Calculated properties

| Formula | Symmetry | System | Theory | Result | measured |
|---|---|---|---|---|---|
| intermetallic TiLi<sub>2</sub> | P6/mmm | - | MACE-MPA-0 (machine-learned potential) | min. optical phonon freq. at Γ (imag. as negative) 75.74 cm⁻¹ | - |
| tantalum telluride (TaTe<sub>2</sub>) | P6<sub>3</sub>/mmc | with the lattice vectors of VTe<sub>2</sub> | r2SCAN+rVV10+SOC | N(E) within ~0.2 eV of E<sub>F</sub> 0.747 states/eV per atom | - |
| InGeCrF<sub>6</sub> | P3 | -0.75% strain applied along the [11-20] axis | TASK | net spin moment 0.3 μB/atom | - |
| lithium lutetium scandium telluride (Li<sub>3</sub>Lu<sub>2</sub>ScTe<sub>6</sub>) | P-31m | - | AM05 | CBM effective mass 0.46 m_e | - |
| InGaSbN | P4/nmm | - | DFT (PBEsol) | mean atomic volume 20 Å3/atom | - |
| strontium hafnium oxide (SrHfO<sub>3</sub>) | R-3 | - | TPSSh | theoretical band gap E<sub>g</sub> 5.7 eV | SrHfO3 (cubic perovskite, Pm-3m): band gap 6.1 eV |
| alpha-Ti | - | -1% strain applied along the [11-20] axis | MACE-MPA-0 (machine-learned potential) | min. optical phonon freq. at Γ (imag. as negative) 109.9 cm⁻¹ | - |
| intermetallic HgCu<sub>4</sub> | I4/m | -2% strain applied along the [110] axis | r2SCAN meta-GGA | lattice parameter c 3.747 angstrom; ρ 11.37 g/cm^3; mean nearest-neighbor separation 2.543 angstrom; shortest bond length from Cu to its first coordination sphere 2.507 angstrom; longest Cu bond length in the first coordination shell 2.780 angstrom; average lateral strain 0.911 % | - |